compound; symmetry; theory; calculated energy gap [eV]
monoclinic cesium tetrabromomercurate (Cs2HgBr4); P2_1/c, no. 14; r2SCAN+rVV10; 2.9
rhombohedral Ca2Be7N6; R3, no. 146; r²SCAN; 2.9
orthorhombic SrPa2O6; Immm, no. 71; DD-r2SCANH with spin-orbit coupling; 4.9
triclinic AcICl3; P-1, no. 2; r2SCAN+rVV10; 2.0
tetragonal actinium oxybromide (AcOBr); P4/nmm, no. 129; HSE06; 5.4
NaNiO3; P2/m; r2SCAN+U; 0.0
trigonal Li2PoBr6; P-31m, no. 162; HSE06; 3.5
monoclinic Cs4CuAuSb2; C2/m, no. 12; r2SCAN+rVV10; 1.3